Calculated properties

When Ti on the Hf site (Ti_Hf) in ferroelectric orthorhombic HfO2 (total magnetization (μB): 0 for q = 0, 1 for q = -1) is calculated with DFT (r2SCAN) (remark: such values missed their lab check), the E_rel (q = 0, from the q = -1 geometry) is 0.94 eV, the mean number of phonons emitted (Huang–Rhys factor) on relaxing in charge state 0 from the charge -1 geometry is 18, the ħΩ (charge 0, 0/-1 configuration coordinate) is 45 meV, the E_rel (q = -1, from the q = 0 geometry) is 0.95 eV, the mean number of phonons emitted (Huang–Rhys factor) on relaxing in charge state -1 from the charge 0 geometry is 19 and the ħΩ (charge -1, 0/-1 configuration coordinate) is 43 meV.

When the reaction N2H4* → 2 NH2* on Ru(0001) precovered with 1.9 (EtCp) per nm² (slab area 1.59 × 10⁻¹⁴ cm² per cell) is calculated with optB88-vdW//rev-vdW-DF2 (remark: the same calculation in rev-vdW-DF2 missed its lab check on clean surfaces' barriers; any barrier to entering the layer is left out), the E_TS − E(gas-phase reactant) is -0.85 eV.

When the reaction O-TaCl4* + BEt3 → O-TaEtCl3* + BEt2Cl (ligand swap with a co-reactant; following O-H* + TaCl5 → O-TaCl4* + HCl; the grafted Ta is bonded to one O and one OH of the surface) on α-cristobalite SiO2(101) with 4.9 single silanols per nm² (1.63 nm² cell) is calculated with ωB97M-V//r2SCAN+rVV10 (remark: not checked against measurements; a higher saddle may lie on the way), the energy barrier measured from the adsorbed state is 1.24 eV, the ΔE_TS with reactants at infinite separation as reference is 0.59 eV, the reverse barrier height with respect to the products in their adsorbed state is 0.59 eV and the max(E_j − E_i) over all states i and later states j of the reaction path, including the desorbed state is 1.24 eV.

We ran r2SCAN-D4//ωB97X-D3(BJ) on the gas-phase electron-impact dissociative ionization e + HfCl(OH)3 → HfCl(OH)2⁺ + OH + 2e (remark: not checked against measurements) and found that its thermodynamic threshold (T = 0 K) is 12.48 eV.

When an isolated system of one neutral zirconium atom and one neutral silver atom (lowest electronic state found, head-on collision, vs. center-of-mass energy) is calculated with scalar-relativistic r2SCAN (remark: not checked against measurements; r2SCAN's free Zr atom has a configuration that isn't the lowest in CCSD(T)), the apsis of the collision at 1 eV is 2.028 Å, the apsis of the collision at 3 eV is 1.900 Å, the apsis of the collision at 10 eV is 1.676 Å, the apsis of the collision at 30 eV is 1.429 Å and the apsis of the collision at 100 eV is 1.153 Å.

We ran DFT (r2SCAN) on an O atom (neighbours Ga at 1.87 Å (which has 4 O), Zn at 1.95 Å (4 O), Zn at 2.06 Å (4 O), Zn at 2.31 Å (4 O); 2.41 Å from the defect) at interstitial H (charge 0; as H on metal; nearest metals Zn at 1.7 Å, In at 2.2 Å, Zn at 2.4 Å, Zn at 2.6 Å and Zn at 3.2 Å) in amorphous mixed oxide of indium, gallium and zinc in the atomic proportions 1:1:2 (remark: a learned potential made the glass; the structure isn't a minimum in HSE06; this form is never the stable one in HSE06) and found that its s-projected atomic spin population (PAW sphere) is 0.006 electrons and its on-site p spin magnetisation within the PAW radius is 0.109 electrons.

We ran optB88-vdW//rev-vdW-DF2 on PH3* → PH2* + H* on the Si-terminated Mo3Si(110) surface (remark: the same calculation in rev-vdW-DF2 missed its lab check) and found that its activation energy from the adsorbed reactant is 0.51 eV and its E_TS − E(gas-phase reactant) is -0.80 eV.

When subsurface O interstitial at the Si-terminated CoSi2(111) surface (2.0 O/nm², most stable site at a depth of 2.58–5.16 Å) is calculated with rev-vdW-DF2, the smallest of the three oxygen vibration frequencies in the rigid-lattice approximation is 231 cm-1, the O vib. freq. (fixed host, 2nd highest of 3 modes) is 655 cm-1 and the wavenumber ν̃ of the highest of three localised oxygen vibrations in a static lattice is 710 cm-1.

When an O atom (bonded to 3 Ga; 2.70 Å from the defect) at an O vacancy (charge 0; the missing O was bonded to 3 Ga; nearest metals Ga at 1.1 Å, Ga at 1.7 Å, Ga at 2.6 Å, Ga at 3.1 Å and Ga at 3.5 Å) in amorphous Ga2O3 is calculated with HSE06 on r2SCAN geometries (remark: such values missed their lab check; a learned potential made the glass), the ¹⁷O quadrupole coupling constant (C_Q) is 5.92 MHz.

We ran DFT (LDA) on a perovskite SrTiO3/CaZrO3 (001) superlattice (1 and 1 cation planes in turn, stress-free, space group Pc, pseudocubic axes a ≤ b, single domain at 0 K and fixed strain) (remark: the same calculation in r2SCAN+rVV10 missed its lab check; the cell is polar, so this may be a frozen ferroelectric's response; omits the quantum motion that keeps real SrTiO3 non-polar) and found that its mean zero-frequency dielectric permittivity ε(0) is 60.4, its static k value (out of plane) is 76.1, its a-axis static dielectric constant is 52.5, its ε_b(0) is 52.5 and its zero-frequency relative permittivity for E ∥ c is 76.2.

We ran r2SCAN + one-dimensional multiphonon theory with HSE06 coupling on Al on the Si site (Al_Si) in HfSiO4 in #141 (total magnetization (μB): 1 for q = 0, 0 for q = -1) (remark: the same atoms are lower as another defect; from an extrapolated curve; near or past the s-wave limit, so it only shows fast capture; such values missed their lab check badly, and real capture can be far faster) and found that its hole trapping cross-section at 300 K, direct multiphonon mechanism, trap charge -1 before capture is 2.7e-13 cm².

We ran ωB97M-V//r2SCAN+rVV10 on the reaction C2H3O2* + H2 → AcOH + H* at a full inhibitor layer of acetic acid (bound by AcOH + OH* → C2H3O2* + H2O; 4.1 per nm²) on amorphous TiO2 with 4.1 OH per nm² (1.46 nm² cell) (remark: r2SCAN+rVV10 missed its lab check on layers' densities and losses; one patch of a glass that a learned potential made) and found that its ΔE, separated reactants → adsorbed products is 1.09 eV, its reaction energy including product desorption, relative to the separated reactants is 2.12 eV and its byproduct desorption energy, E_des is 1.03 eV.

We ran r2SCAN+rVV10 on (001)-oriented polar orthorhombic Hf0.5Zr0.5O2 (space group Pca2_1) between short-circuited titanium-terminated TiN(111) electrodes (8 cation planes thick, ordered alloy, rock-salt TiN strained to fit the film, abrupt single-domain model, polarization counted from cubic fluorite, with 1/2 N added for each outermost cation at its top interface, polarized toward the top interface, at the interface that the polarization points toward) (remark: not checked against measurements; the film reconstructed here) and found that its interface distance d from the film's terminal cations to the electrode's first atomic layer is 2.65 Å, its rumpling of the electrode's first atomic plane is 0.26 Å, its electrode Bader charge (half nearest the interface) is 9.42 e/nm², its ⟨q_Bader⟩ of the film's outermost N atoms is -1.82 e, its ⟨q_Bader⟩ of the film's outermost O atoms is -1.38 e and its maximum protrusion of film nitrogen beyond the film's outermost cations is 1.30 Å.

We ran r2SCAN+rVV10 on the reaction Si-O + H2 → Si-H + H-O of one molecule with one Si-O bond in phosphosilicate glass with one P to eight Si (modelled as Si32P4O74) (at the bond with the lowest transition state found) (remark: barely checked against measurements; the glass is a bond-switching model; probably about 0.2 eV too low, to judge by coupled cluster on molecules) and found that its energy barrier relative to the most stable pre-reaction complex at the bond is 2.12 eV.

We ran CCSD(T)//ωB97X-D3(BJ) on the gas-phase dissociative electron attachment e⁻ + SnMeEt → SnMe + C2H5⁻ (remark: not checked against measurements) and found that its thermodynamic threshold (T = 0 K) is 2.42 eV.

We ran PBEsol on r2SCAN+rVV10 geometries on an orthorhombic (Pca2_1) Hf0.5Zr0.5O2(001) ferroelectric capacitor with W(110) electrodes at zero bias (8 cation planes thick, ordered alloy, bcc W strained to fit the film, abrupt single-domain model, polarization counted from cubic fluorite, with 1 O removed for each outermost cation at its top interface, polarized toward the top interface) (remark: not checked against measurements) and found that its electric field in the film perpendicular to the interfaces (positive in the polarisation direction) is -4.4 MV/cm.

When an O atom (bonded to 2 Ga and 1 Zn at 1.83 to 2.04 Å) in amorphous mixed oxide of indium, gallium and zinc in the atomic proportions 1:3:2 (defect-free quenched configuration #3) is calculated with r2SCAN with semicore states (remark: such values missed their lab check; a learned potential made the glass; the sign means little, as η is near 1), the ¹⁷O quadrupole coupling constant (C_Q) is -4.64 MHz.

We ran r2SCAN+rVV10 on rescaled rev-vdW-DF2 geometries on subsurface O migration toward the (110) surface of Nb (θ_O = 1.6 nm⁻², IS: lowest subsurface minimum at depth ≤ 2.15 Å, FS: lowest on-surface minimum) and found that its zero-point-exclusive overall barrier height is 0.36 eV.

When aluminum-doped wurtzite Zn0.67Mg0.33O (12.5% of the cation sites) with 6.25% compensating cation vacancies (fully relaxed, single Zn23Mg16Al6O48 SQS) is calculated with r2SCAN+rVV10, the density (ρ) is 4.272 g/cm^3, the effective polar phonon frequency for E ⊥ c is 447 cm-1 and the effective polar phonon frequency for E ∥ c is 386 cm-1.

We ran r2SCAN+rVV10 on anatase TiO2 co-doped with 1 Er on Ti and 1 F on O sites per 8 formula units (lowest arrangement found, stress-free, space group Cmm2) (remark: not checked against measurements) and found that its lattice constant along the shortest axis is 3.777 Å, its second-longest lattice constant is 3.824 Å, its maximum lattice parameter is 9.966 Å, its V/f.u. is 35.98 Å³ and its largest atomic shift from an ideal position is 0.63 Å.

When an O atom (bonded to 2 In and 2 Zn; 3.68 Å from the defect) at an O vacancy holding one H (charge -1; as H on metal; the missing O was bonded to 1 In and 2 Zn; nearest metals Zn at 1.8 Å, In at 2.1 Å, Zn at 2.8 Å, Zn at 2.8 Å and Zn at 3.0 Å) in amorphous mixed oxide of indium, gallium and zinc in the atomic proportions 1:3:6 is calculated with HSE06 on r2SCAN geometries (remark: such values missed their lab check; a learned potential made the glass; it may ionize in a larger cell; metals trap two of the electrons, and in HSE06 such forms are almost never as stable as charge +1), the ¹⁷O quadrupole coupling constant (C_Q) is 2.57 MHz.

When the aqueous cleavage of the Si-N bond of Si(OH)2F-NHSiH3 (a cluster model of silicon nitride) by OH⁻ (3 further explicit waters, etchant at 1 mol/L, associative path) is calculated with ωB97M-V/C-PCM//B3LYP-D4 (remark: this method missed its lab check; the change with temperature is unreliable; ωB97M-V's Si-N barriers are far below those from measured etch rates), the log₁₀(k_TST/s⁻¹) per bond (80 °C, [etchant] = 1 M) is 6.4.

When gaseous GeOI2 (name: diiodooxogermanium) is calculated with ωB97M-V without VV10//ωB97X-D3(BJ) (remark: not checked against measurements), the mean electronic polarisability at zero frequency is 15.5 Å³.

When monoclinic (P21/c) HfO2 with La on 9.38% of the cation sites and P on 9.38% of the cation sites (stress-free, one quasi-random Hf26La3P3O64 cell) is calculated with r2SCAN+rVV10, the ECN of La is 6.2, the d_mean(La), bond length is 2.360 Å, the ECN of Hf is 6.2, the d_mean(Hf), bond length is 2.115 Å, the ECN of P is 4.0 and the d_mean(P), bond length is 1.552 Å.